Formula & Space group & Case & Functional & Remark & Result \\
\hline
half-Heusler PtSnTi & - & - & MACE-MPA-0 (machine-learned potential) & - & shear modulus (Hill average) 48.28 GPa; Young's modulus (Hill average) 129.1 GPa; elastic constant C11 183.0 GPa; elastic constant C12 105.8 GPa; elastic constant C44 56.05 GPa; Poisson's ratio (Hill average) 0.337 \\
Ag$_{3}$AuHg$_{2}$O$_{8}$ & P$\bar{1}$ & - & MACE-MPA-0 (machine-learned potential) & without LO-TO splitting & highest zone-center phonon frequency 538 cm-1 \\
CCl$_{2}$Lu$_{2}$ & R$\bar{3}$m & - & r²SCAN+D3(BJ) & - & volume 20.1 Å³/atom \\
CdIr$_{7}$ & Fm$\bar{3}$m & - & GFN1-xTB (tight binding) & - & longitudinal speed of sound in a polycrystal 4.046 km/s; transverse speed of sound in a polycrystal 2.211 km/s; elastic Debye temperature 294.2 K \\
GeNi$_{5}$Si & P4/mmm & +2% biaxial strain in the (110) plane & DFT-PBEsol & - & volume 11.7 Å³/atom \\
MnAl6Sn2 & P-62m & - & r²SCAN+rVV10 & - & density of states within about 0.2 eV of the Fermi level 0.296 states/eV per atom; spin polarisation near the Fermi level -14.61 %; largest spin moment on one atom 1.121 μB \\
Cs$_{2}$F$_{6}$IrRb & I4/m & - & DFT-PBEsol & - & calculated smallest direct gap 2.396 eV \\
Li3TaNb2Co3Al3 & Imm2 & Imm2 order with 33% unlike pairs & SevenNet-0 (machine-learned potential) & - & volume 13.6 Å³/atom \\
GaMnNbRu & F$\bar{4}$3m & -3% biaxial strain in the (001) plane & DFT (LDA) & - & density of states within about 0.2 eV of the Fermi level 0.950 states/eV per atom; mean Fermi velocity 2.356 10⁵ m/s; spin polarisation near the Fermi level -47.67 %; largest spin moment on one atom 0.594 μB; magnetocrystalline anisotropy (positive for an easy axis) -0.001 meV/atom; magnetocrystalline anisotropy per volume (positive for an easy axis) -0.011 MJ/m³ \\
CSi$_{5}$Sn$_{2}$ & I$\bar{4}$ & +3.6% biaxial strain in the (001) plane, other dimensions held & GFN1-xTB (tight binding) & - & energy relative to the unstrained cell 34.16 meV/atom; mean in-plane stress, positive in tension 6.955 GPa \\
Fe$_{5}$S$_{8}$V & Pm & at 5 GPa & DFT-PBEsol & - & density of states within about 0.4 eV of the Fermi level 0.685 states/eV per atom \\
Co$_{2}$In$_{2}$Ni & R3m & - & DFT-HSE06 & - & formation energy -0.07 eV/atom \\